Task: estimate the r2SCAN result for Al3OsHf2 (space group P63/mmc) (ISPIN = 1).
Answer: crystallographic density D_x 10.43 g cm⁻³, atomization energy per atom 5.91 eV per atom and total DOS at the Fermi energy 0.62 per eV per atom

Q: What does r2SCAN give for TiScB4 (space group P6/mmm)?
A: The crystallographic density D_x is 4.07 g cm⁻³, the decomposition energy (negative if stable) is 2 meV per atom, the atomization energy per atom is 6.59 eV per atom and the total DOS at the Fermi energy is 0.24 per eV per atom.